[harmonic transition-state theory on r2SCAN+rVV10//rev-vdW-DF2] reaction Ir(EtCp)(chd)* → Ir(cyclo[C(CHCH3)CHCHCHCH])(chd)* + H* on Ir(211) precovered with 5.5 H per nm², 1.82 nm² cell, chd: 1,3-cyclohexadiene (remark: the same calculation in rev-vdW-DF2 missed its lab check on clean surfaces' barriers; an adsorbate's ring lies on the surface, and has nearly left its metal; may be too fast, as any rise to the separated fragments isn't counted): log10 of the forward rate constant in s⁻¹ (200 °C) = 6.5, log10 of the forward rate constant in s⁻¹ (300 °C) = 7.5, log10 of the forward rate constant in s⁻¹ (400 °C) = 8.3
[harmonic transition-state theory on r2SCAN+rVV10//rev-vdW-DF2] the reaction Al(acac)(CH3)* → Al(acac)* + CH3* on Al-terminated Ni2Al3(10-11), acac: acetylacetonate (remark: the same calculation in rev-vdW-DF2 missed its lab check on barriers; only an estimate, as no saddle converged): log10 of the forward rate constant in s⁻¹ (200 °C) = 1.1, log10 of the forward rate constant in s⁻¹ (300 °C) = 3.1, log10 of the forward rate constant in s⁻¹ (400 °C) = 4.5, log10 of the backward rate constant in s⁻¹ (300 °C, per site at unit coverages) = 7.1
[harmonic transition-state theory on optB88-vdW//rev-vdW-DF2] dissociation of adsorbed CH3CH into adsorbed CH3C and H on Ni/Si-terminated NiSi(010) (b < a < c setting) (remark: the same calculation in rev-vdW-DF2 missed its lab check on barriers): log10 of the forward rate constant in s⁻¹ (200 °C) = 4.7, log10 of the forward rate constant in s⁻¹ (300 °C) = 6.2, log10 of the forward rate constant in s⁻¹ (400 °C) = 7.2, log10 of the backward rate constant in s⁻¹ (300 °C, per site at unit coverages) = 7.4
[harmonic transition-state theory on optB88-vdW//rev-vdW-DF2] RhCl(CO)2(a) → RhCl(CO)(a) + CO(a) on hydrogen-precovered rhodium (211) at 11.2 H nm⁻², 1.07 nm² cell (remark: the same calculation in rev-vdW-DF2 missed its lab check on clean surfaces' barriers; the barrier may be too high, as the path starts above the reactants' lowest state; may be too fast, as any rise to the separated fragments isn't counted): log10 of the forward rate constant in s⁻¹ (200 °C) = 8.6, log10 of the forward rate constant in s⁻¹ (300 °C) = 9.3, log10 of the forward rate constant in s⁻¹ (400 °C) = 9.8
[harmonic transition-state theory on optB88-vdW//rev-vdW-DF2] dissociation of adsorbed CH3CH2I into adsorbed CH2CH2I and H on CO-precovered Ru(0001) (9.8 CO per nm²), 1.02 nm² cell (remark: the same calculation in rev-vdW-DF2 missed its lab check on clean surfaces' barriers; only an estimate, as no saddle converged; further bonds break past the saddle): log10 of the forward rate constant in s⁻¹ (200 °C) = -0.5, log10 of the forward rate constant in s⁻¹ (300 °C) = 1.7, log10 of the forward rate constant in s⁻¹ (400 °C) = 3.2
[harmonic transition-state theory on rev-vdW-DF2] reaction Hf(CH3O)(MeCp)* → Hf(MeCp)* + CH3O* on Hf/N-terminated HfN(100) (remark: this method missed its lab check on barriers): log10 of the forward rate constant in s⁻¹ (200 °C) = -5.4, log10 of the forward rate constant in s⁻¹ (300 °C) = -2.3, log10 of the forward rate constant in s⁻¹ (400 °C) = 0.0, log10 of the backward rate constant in s⁻¹ (300 °C, per site at unit coverages) = 6.0
[harmonic transition-state theory on rev-vdW-DF2] dissociation of adsorbed SiH(CH3)3 into adsorbed Si(CH3)3 and H on N(CH3)2-precovered Mo(110) (4.5 N(CH3)2 per nm²), 1.12 nm² cell (remark: this method missed its lab check on clean surfaces' barriers; the layer rearranges into a higher form than its reference, and a lower one may exist; may be too fast, as any rise to the separated fragments isn't counted): log10 of the forward rate constant in s⁻¹ (200 °C) = -3.1, log10 of the forward rate constant in s⁻¹ (300 °C) = -0.8, log10 of the forward rate constant in s⁻¹ (400 °C) = 0.9, log10 of the reaction probability per collision from the gas (300 °C, if the layer doesn't block it) = -13.8
[harmonic transition-state theory on optB88-vdW//rev-vdW-DF2] the reaction CHCCCH* → CHCCC* + H* on Al/Ru-terminated RuAl(110) (remark: the same calculation in rev-vdW-DF2 missed its lab check on barriers): log10 of the forward rate constant in s⁻¹ (200 °C) = 4.7, log10 of the forward rate constant in s⁻¹ (300 °C) = 6.3, log10 of the forward rate constant in s⁻¹ (400 °C) = 7.3, log10 of the backward rate constant in s⁻¹ (300 °C, per site at unit coverages) = 6.6, log10 of the reaction probability per collision from the gas (300 °C) = 0.0